Calculated properties

| crystal | space group | method | result |
|---|---|---|---|
| KGaBr6 | P1, #1 | r2SCAN+rVV10 | minimum Ga–Br interatomic distance 2.31 Å; shortest Br–Br bond length 2.39 Å; minimum K–Br interatomic distance 3.28 Å |
| Ti2Pd9Sn | P4/mmm, #123 | DFT (r2SCAN) | minimum Ti–Pd interatomic distance 2.72 Å; shortest Pd–Pd bond length 2.73 Å; minimum Pd–Sn interatomic distance 2.78 Å |
| MnPt12Al3 | P4/mmm | DFT (r2SCAN) | minimum Pt–Al interatomic distance 2.74 Å; shortest Pt–Pt bond length 2.74 Å; minimum Mn–Pt interatomic distance 2.76 Å |
| Y3Ni7B2 | P63/mmc, #194 | DFT (r2SCAN) | minimum Ni–B interatomic distance 2.03 Å; shortest Ni–Ni bond length 2.51 Å; minimum Y–Ni interatomic distance 2.90 Å |